DFT results

[LDA] wurtzite Al0.75Sc0.25N with Zr on 6.25% of the cation sites and compensating vacancies on 2.08% of the cation sites, (0001) film at -2% biaxial strain, one quasi-random Al32Sc12Zr3N48 cell, single domain (remark: not checked against measurements): C11 = 313 GPa, C12 = 174 GPa, C13 = 137 GPa, C33 = 229 GPa, C44 = 89 GPa